Calculated properties

Σ7 (321)[-111] symmetric tilt grain boundary in fcc Cu; r2SCAN (remark: this method missed its lab check); grain boundary energy: 0.951 J/m²; excess volume per area: 0.25 Å